rhombohedral ordered Hf₀.₂Ti₀.₈N (R3̄m), zirconium on the hafnium site (ZrHf), 1 in 4 / r²SCAN / lattice parameter a 3.046 Å / c lattice constant 37.13 Å / average distance from the impurity site to the 6 nearest atoms 2.236 Å / per-atom volume change ΔV/V_0 0.158 %